Formula & Symmetry & Case & Theory & Remark & Result \\
\hline
product complex of the gas-phase ligand exchange Zr(N(CH3)2)4 + AlCl3 → Zr(N(CH3)2)3Cl + Al(N(CH3)2)Cl2 & - & singlet state & ωB97X-D3(BJ) & - & separation of the aluminum and nitrogen atoms between which the reaction forms a bond 1.89 angstrom; bond order (Mayer) of the Al–N bond formed on going from reactants to products 0.74 \\
OAT transition state for CoCl2 + N2O giving CoOCl2 + N2 in the gas phase & - & quartet (S = 3/2) route & ωB97X-D3(BJ) & - & abs(ν_imag) 1048 cm-1; Hirshfeld partial charge summed over the first reactant's atoms -0.05 e; excess of spin-up over spin-down electrons on the first reactant's atoms 3.22 \\
the gas-phase dissociation Ni(dmae)2⁻ → Ni(dmae) + dmae⁻ & - & dmae: 2-dimethylaminoethoxo & ωB97M-V//ωB97X-D3(BJ) & not checked against measurements & energy of dissociation at 0 K 2.83 eV \\
zircon-type hafnium silicate & - & interstitial Ni atom & DD-RSH-CAM & a lower state may be missing; less sure for a partly filled d or f shell; this method missed its lab check & (2−/−) level relative to the valence band maximum 7.83 eV; (2−/−) level's depth below the conduction band minimum 1.07 eV \\
non-crystalline Ga-Zn oxide of metal composition Ga:Zn = 2:1 & - & Ga atom (bonded to 5 O at 1.85 to 1.97 Å), no defects, quench #8 & r²SCAN with semicore states & such values missed their lab check; a learned potential made the glass & ⁷¹Ga NMR quadrupolar coupling parameter C_Q -11.8 MHz \\
lone Mg atom on a substrate-free pristine InSe single layer & - & - & HSE06+rVV10 on r²SCAN+rVV10 geometries & the same calculation in r2SCAN+rVV10 missed its lab check; may not be converged; a lower state that displaces an atom of the sheet isn't counted & depth of the deepest binding site below the free-atom energy (positive if bound) 0.34 eV \\
diamond cubic silicon & - & interstitial Al atom, net charge: +2, unpaired electrons: 1 & HSE06 & - & d(Al–Si) for the 4 closest Si atoms 2.47 angstrom; Al–Si bond-stretching stiffness for each of the 4 Si atoms closest to Al 5.1 eV/Å²; distance from Al to each of its 5th through 10th closest Si neighbors 2.76 angstrom; k_stretch(Al–Si) for the 5th–10th nearest Si 1.9 eV/Å² \\
fluorinated bixbyite In2O3(111), with 3.4 F per nm² & - & ligand transfer F* + Hacac → acac* + HF, which hands acac to a top In atom (originally bonded to 3 O and 3 F), 1.78 nm² cell & HSE06-D3(BJ)//r²SCAN+rVV10 & r2SCAN+rVV10 missed its lab check on barriers; a barrierless path may exist; a higher saddle may lie on the way; a more strongly bound state lies off this path; no saddle was found; the barrier may be largely the molecule's release from another site; the ligand ends on another atom; the reagent may bind far more strongly at the surface's O & largest cumulative energy rise from any state to a later one on the reaction and desorption pathway 0.53 eV \\
non-crystalline Ga-Zn oxide of metal composition Ga:Zn = 1:2 & - & Ga atom (bonded to 4 O; 3.89 Å from the defect) at interstitial H (charge -1; as H on metal; nearest metals Zn at 1.7 Å, Zn at 1.8 Å, Zn at 1.9 Å, Zn at 2.6 Å and Zn at 3.3 Å) & LAK on r²SCAN geometries & such values missed their lab check; a learned potential made the glass; usually not the lowest form at this charge; the sign means little, as η is near 1 & ⁷¹Ga NMR quadrupolar coupling parameter C_Q 11.8 MHz \\
chd adsorbed on Ru(0001) precovered with 11.8 H per nm² & - & 1.02 nm² cell, chd: 1,3-cyclohexadiene & rev-vdW-DF2 & this method missed its lab check on clean surfaces & adsorption energy E_ads (negative = bound) -1.74 eV; weakening of adsorption relative to the clean surface (positive if weaker) 0.73 eV \\
SiH3SiH2SiH2 adsorbed on Si-terminated CoSi2(111) precovered with 3.4 acac per nm² & - & 1.49 nm² cell, acac: acetylacetonate & rev-vdW-DF2 & the surface itself rearranges; the layer has a lower arrangement that the search missed & shortest Si-Si bond length at the adsorbate/surface interface 2.38 angstrom; longest Si-H bond length in the adsorbate 1.51 angstrom; longest Si–Si bond in the adsorbed species 2.40 angstrom \\
amorphous As2Se3 & - & reaction Se-Se + HF → Se-F + H-Se of one molecule with one Se-Se bond, at one 2.37 Å bond picked as typical, with the attacked Se bonded to 1 Se and 1 As, and the leaving Se to 1 Se and 1 As at an angle of 90° to the bond & rev-vdW-DF2 on r²SCAN+rVV10 geometries & the same calculation in r2SCAN+rVV10 missed its lab check on reaction energies; a learned potential made the glass & reaction energy relative to the gas-phase molecule and the pristine glass (negative = exothermic) 1.22 eV \\
O interstitial at SiO2/polar GaN interfaces & - & 5.1 Å into the GaN from interface 2, the N face, (000-1), of GaN against SiO2, bonded to 4 Ga at charge +2, bonded to 3 Ga at charge -2 & HSE06 & one site in one model; one charge is only metastable; this method missed its lab check & Et − Ev (0/-1), GaN 3.50 eV; CTL (0/-1) depth below the GaN CBM -0.29 eV; (0/-1) charge transition level above the VBM of amorphous SiO2 4.57 eV; thermodynamic transition level (0/-1), energy below the conduction band minimum of amorphous SiO2 2.90 eV \\
zinc-blende SiGe & F-43m & interstitial Co, an ordered alloy, charge +1, spin 1, about Td symmetry, nucleus: Ge with 4 Si at 2.40 Å, 4.86 Å from the atom with the most spin, mean of 4 alike & HSE06 & the isotropic part lacks core polarization & smallest-magnitude principal value of the ⁷³Ge hyperfine tensor 1.20 MHz; ⁷³Ge principal hyperfine coupling constant of intermediate magnitude 1.20 MHz; germanium-73 hyperfine interaction along the principal axis of strongest coupling 1.36 MHz \\
homogeneous gas reaction in which Al(C2H5)(CH3)Cl and Zn(C2H5)2 swap ligands to yield Al(C2H5)2Cl and Zn(C2H5)(CH3) & - & - & PW6B95-D3(BJ)//ωB97X-D3(BJ) & not checked against measurements & ΔH_rxn at 298 K -3.1 kJ mol⁻¹ \\
wurtzite GaN & P63mc & Zn on Ga's site next to a vacancy of Ga, charge -1, spin 3/2, about C1 symmetry, nucleus: N with 3 Ga at 1.93 Å, 3.54 Å from the atom with the most spin & HSE06 & - & principal component of A(¹⁴N) with the smallest absolute value -0.17 MHz; principal component of A(¹⁴N) with the second-largest magnitude -0.21 MHz; largest-magnitude principal component of the nitrogen-14 hyperfine interaction 36.7 MHz; part of the ¹⁴N hyperfine constant a_iso due to core-electron spin polarization -12.5 MHz \\
indium gallium zinc oxide & R3m, #160 & Ir substitutional on In, ordered model, charge q = 0 & HSE06 & - & d(Ir–O) for the 6 closest O atoms 2.09 angstrom; Ir–O bond-stretching stiffness for each of the 6 O atoms closest to Ir 7.7 eV/Å² \\
the reaction I2* → 2 I* on Mo/Si-terminated tetragonal MoSi2(110) & - & - & harmonic transition-state theory on rev-vdW-DF2 & this method missed its lab check on barriers; no saddle, as the path falls straight to the products; a reactant or product has no intact minimum & log10 of the site-normalized backward rate constant in s⁻¹ at unit coverages, 300 °C -5.0 \\
rutile tin dioxide & P42/mnm, #136 & Pd substitutional on Sn, charge -1, spin 1/2, about C2h symmetry, nucleus: Pd with 6 O at 2.03 to 2.19 Å, part of the defect and with the most spin & HSE06 & - & local spin population from Voronoi analysis 0.654 electrons; Np↑ − Np↓ in the atom's PAW sphere -0.003 electrons; d-orbital spin population in the atom's PAW sphere 0.655 electrons \\
wurtzite AlN & P63mc & Hf on Al's site next to S on N's site, charge 0, spin 1, about C3v symmetry, nucleus: Al with 4 N at 1.89 to 1.93 Å, 4.39 Å from the atom with the most spin & HSE06 & - & quadrupole coupling constant CQ(²⁷Al) 4.29 MHz; asymmetry parameter of the electric-field-gradient (EFG) tensor 0.00; local spin population from Voronoi analysis 0.009 electrons; d-orbital spin population in the atom's PAW sphere 0.002 electrons \\
V in bcc Mo at the Σ = 3 symmetric tilt boundary, GB plane (111), rotation axis [1-10] & - & solute coverage of one atom per 0.69 nm² & RPBE & only its sign in r2SCAN was checked against measurements & Δ(2γ_int) per solute atom in the Rice-Wang model, solute in the as-cleaved position (negative = embrittling) 0.17 eV \\
acetic acid-aided breaking of the Si-N bond in Si(NH2)3-N(SiH3)2, a cluster representing silicon nitride, by water in aqueous solution & - & 3 additional explicit water molecules, 1 M etchant, associative mechanism & ωB97M-V/SMD//B3LYP-D4 & this method missed its lab check; no saddle was found, so a constrained structure stands in for it & G_rel of the 1st TS (forming Si–O bond, 25 °C, zero at separated reactants) 22.9 kJ mol⁻¹ \\
the reaction Si2Cl6* → 2 SiCl3* on Ni/Si-terminated NiSi(111) precovered with 7.8 Ni per nm² & - & 1.16 nm² cell & r²SCAN+rVV10//rev-vdW-DF2 & the same calculation in rev-vdW-DF2 missed its lab check on clean surfaces' barriers; an adsorbed state may be short-lived; the path may rise further; only an estimate, as no saddle converged; the top lies below the separated reactants or products & transition-state energy relative to the adsorbed reactant -0.09 eV \\
RhH(PF3)4* dissociation to RhH(PF3)3* + PF3* on PF3-precovered Rh(111) (1.9 PF3 nm⁻²) & - & in-plane cell area 1.57 nm² & rev-vdW-DF2 & this method missed its lab check on clean surfaces' barriers & transition-state energy relative to the adsorbed reactant 0.04 eV; apparent activation energy relative to the gas-phase reactant -1.86 eV \\
zinc-blende GaAs & F-43m & As on Ga's site next to B on Ga's site, charge +2, Cs symmetry, local vibrational mode: the 2nd highest of 3 & PBEsol at r²SCAN's lattice & - & ω_harm (64-site cell, 1 k-point) 516 cm-1 \\
P vacancy-F complex in the near-interface region of Al2O3 on In-terminated (001) InP & - & 2.0 Å below interface 1 on the InP side, top Al2O3/cation-terminated InP(001) interface & HSE06 & one site in one model; its depth differs with its charge; this method missed its lab check & P-31 Fermi contact hyperfine constant A_iso of the most spin-polarized atom, charge state +1 163.5 MHz \\
tungsten carbide & P-6m2, #187 & Pt substitutional on W & RPBE on r²SCAN geometries & not checked against measurements & defect formation energy of dissolved Pt, chemical potentials fixed by bulk Pt and bulk W 3.22 eV \\
monoclinic HfO2 & P21/c & W on Hf's site next to a vacancy of Hf, net spin 0 μB at charge -2 and 1 μB at charge -3 & HISS & such values missed their lab check & reorganisation energy λ for q = -2, starting at the q = -3 equilibrium geometry 1.07 eV; Huang–Rhys factor on the q = -2 potential energy surface, starting from the q = -3 structure 21; ħω_eff, charge state q = -2, along the -2/-3 configuration coordinate 44 meV; reorganisation energy λ for q = -3, starting at the q = -2 equilibrium geometry 1.03 eV; Huang–Rhys factor on the q = -3 potential energy surface, starting from the q = -2 structure 21; ħω_eff, charge state q = -3, along the -2/-3 configuration coordinate 44 meV \\
hexagonal La2O3 & P-3m1 & Al on La's site next to N on O's site, in its lowest form at each charge & HSE06 & the supercell may bias an open shell's anisotropy; not checked against measurements & min eig(Pij), elastic dipole tensor, q = +2, EF − E_VBM = 0 (positive for expansion) -9.1 eV; middle principal elastic dipole moment at charge +2, Fermi level at VBM (sign convention: positive expands the crystal) -0.2 eV; highest principal component of the elastic dipole tensor, P_max (charge state +2, Fermi level at the valence band maximum, positive for expansion of the host) 4.1 eV \\
Ga2O3 in the amorphous state & - & Ga atom (bonded to 5 O; 3.70 Å from the defect) at an O vacancy holding two H (charge +2; as one H on metal and a hydroxyl; the missing O was bonded to 3 Ga; nearest metals Ga at 1.8 Å, Ga at 1.9 Å, Ga at 2.3 Å, Ga at 3.0 Å and Ga at 3.7 Å) & r²SCAN & such values missed their lab check; a learned potential made the glass; the sign means little, as η is near 1 & ⁷¹Ga NMR quadrupolar coupling parameter C_Q 16.8 MHz; EFG tensor asymmetry 0.97 \\
hydroxylated α-cristobalite SiO2(101) (single silanols, 4.9 OH/nm²) & - & band of the rock of CH3 bonded to Al (mixed with the motion of the slab's own bonds; antisymmetric Al-O stretch of O bonded to two Al and C; the lower in wavenumber of 2 such; 6 modes per cell) at the reacting site after the step O-SiMe3* + [AlMe2(OiPr)]2 → O-Al2Me3(OiPr)2* + SiMe4 (earlier: SiMe3(NMe2) binds at O-H and loses NMe2 as HNMe2), in-plane cell area of 1.6 nm² & PBEsol & not checked against measurements; the product may have lower forms; less sure, as it couples to atoms that were held & IR band intensity per simulation cell (electric field along the surface normal) 24 km/mol \\
a free-standing (001) film of 6 cation layers cut from monoclinic (P21/c) ZrO2 & - & 2×1 cell, bare, doped with 2 N for O and 1 O vacancy per 54 Å² cell, dopants in the second cation layer & r²SCAN+rVV10 & not checked against measurements; includes a move of the O vacancy to the surface & nitrogen doping energy ΔE for film + NH3 → doped film + H2O 2.943 eV per N; dopant-induced shift in the vacuum-level step ΔE_vac (dopant side minus far side) -1.24 eV \\